DFT results

crystal	system	method	remark	result
reaction Ru(chd)(CO)* → Ru(CO)* + chd* on Ru(0001)	chd: 1,3-cyclohexadiene	harmonic transition-state theory on r2SCAN+rVV10//rev-vdW-DF2	the same calculation in rev-vdW-DF2 missed its lab check on barriers; close to its periodic image, so may depend on the cell's size; DFT didn't follow the whole path	base-10 logarithm of the forward reaction rate constant in s⁻¹ at 200 °C 3.9; base-10 logarithm of the forward reaction rate constant in s⁻¹ at 300 °C 5.5; base-10 logarithm of the forward reaction rate constant in s⁻¹ at 400 °C 6.6; log10(k_rev/s⁻¹) at 300 °C, per site at unit coverages 6.4
gaseous CH2FCF2⁺	singlet, cation of: 1,1,2-trifluoroethyl radical	ωB97X-D3(BJ)	-	zero-point vibrational energy 1.135 eV; lowest harmonic frequency 132 cm-1; harmonic wavenumber of the highest-frequency mode 3051 cm-1
clean Si(111)-2×2 with adatoms	reaction GaCl3(g) → GaCl2* + Cl* (dissociative adsorption; GaCl2 goes to the Si rest atom and Cl to the Si adatom) at an adatom and the nearest rest atom (bare Si and bare Si), 1.54 nm² cell	RPBE//r2SCAN+rVV10	not checked against measurements	reactant adsorption energy (negative if bound) -1.23 eV; energy change on going from the separated reactants to the product -1.76 eV
V_O defect in the interface region of Al₂O₃ on Si(001)	Al₂O₃ on the top face of Si(001), site bonded to 3 Al in the amorphous Al₂O₃, 4.3 Å from interface 1	TASK	one site in one model; includes a wider rearrangement of the stack; not converged with the cell's size; an unsure charge correction; a lower structure may be missing; the same calculation in HSE06 missed its lab check	effective correlation energy U for defect charge q = +1 -1.04 eV